First-principles data

| compound | symmetry | case | functional | hole mass (harmonic mean over directions) [m_e] |
|---|---|---|---|---|
| Hg<sub>5</sub>Se<sub>4</sub>Te<sub>4</sub>Zn<sub>3</sub> | No. 156 | Cm configuration, 50% heteroatomic pairs | SOGGA11 | 0.143 |
| BeS<sub>5</sub>Zn<sub>4</sub> | No. 160 | - | r2SCAN | 0.459 |